DFT (r2SCAN) predicts that an In atom (bonded to 6 O; 2.83 Å from the defect) at interstitial H (charge -1; as a hydroxyl; nearest metals Ga at 2.4 Å, Zn at 2.6 Å, In at 2.8 Å, Ga at 3.1 Å and Zn at 3.3 Å) in amorphous InGaZnO4 (remark: such values missed their lab check, which had only other elements; a learned potential made the glass; metals trap two of the electrons, and in HSE06 such forms are almost never as stable as charge +1; includes a lasting rearrangement of the glass) has a quadrupole coupling constant C_Q of ¹¹⁵In of -291 MHz and a η_Q of 0.28.